Computed values

Formula	Symmetry	Case	Theory	Atomic volume [Å^3/atom]
CaMgTe$_2$	Pmc2$_1$	-	r2SCAN+rVV10	35.3
VCrP$_2$	P$\bar{6}$m2	-	r²SCAN	12.8
Sr2CdGe3N6	I-42d	no spin	r2SCAN+rVV10	13.8
BaHgIn$_2$P$_2$	R$\bar{3}$m	-	r²SCAN	30.2